Computed values

Calculations on a Ga atom (bonded to 5 O at 1.85 to 2.00 Å) in amorphous Ga2O3 (a-Ga2O3) (non-defective cell, melt-quench realization 8) with r²SCAN (remark: such values missed their lab check; a learned potential made the glass) yield a ⁷¹Ga quadrupole coupling constant (C_Q) of -7.5 MHz and an EFG tensor asymmetry of 0.57.
With HSE06 on r2SCAN geometries, we obtain for a Ga atom (bonded to 4 O; 3.44 Å from the defect) at an O vacancy holding one H (charge +1; as H on metal; the missing O was bonded to 3 Ga; nearest metals Ga at 1.7 Å, Ga at 2.1 Å, Ga at 2.2 Å, Ga at 3.4 Å and Ga at 3.6 Å) in a-InGaO (In:Ga = 1:5) (remark: such values missed their lab check; a learned potential made the glass; the structure isn't a minimum in HSE06) a ⁷¹Ga quadrupole coupling constant (C_Q) of 19.2 MHz.